formula, space group, system, theory, result
Ba2HgIn, Fm-3m, -, LDA, density of electronic states g(E) within roughly 0.2 eV on either side of the Fermi level 0.689 states/eV per atom; average Fermi velocity 5.279 10⁵ m/s
TiSe, "P63/mmc, #194", +0.5% strain applied along the [0001] axis, PBEsol+D3(BJ), density of electronic states g(E) within roughly 0.2 eV on either side of the Fermi level 0.486 states/eV per atom; average Fermi velocity 2.566 10⁵ m/s; energy relative to the unstrained structure 0.283 meV/atom; uniaxial normal stress (compression negative) 1.136 GPa
Ca3CoC4, "C2/m, #12", -, AM05, density of electronic states g(E) within roughly 0.2 eV on either side of the Fermi level 0.306 states/eV per atom
NaCl-type SnAs, -, -, PBEsol+SOC, density of electronic states g(E) within roughly 0.2 eV on either side of the Fermi level 0.316 states/eV per atom; average Fermi velocity 14.93 10⁵ m/s